First-principles data

A complex of a substitutional Ge atom and interstitial Fe in diamond cubic Si (Fd-3m) (charge +1, spin 3/2, about Cs symmetry, nucleus: Si with 4 Si at 2.36 to 2.42 Å and 1 Fe at 2.71 Å, 2.71 Å from the atom with the most spin, mean of 2 alike) was studied in r2SCAN on HSE06 geometries, where its Voronoi spin population of the atom equals 0.016 electrons.
Within HSE, Mg on Si's site in 4H-SiC (P63mc) (4H polytype, charge 0, spin 1, on the quasi-cubic site of Si, about Cs symmetry, nucleus: Si with 4 C at 1.85 to 1.89 Å, 1.85 Å from the atom with the most spin, mean of 2 alike) is found to have a Voronoi spin population of the atom of 0.003 electrons, a s contribution to the site's PAW-sphere spin magnetisation of -0.003 electrons, a net p-electron spin within the atom's projector augmented-wave sphere of -0.005 electrons and a d-orbital spin population in the atom's PAW sphere of 0.009 electrons.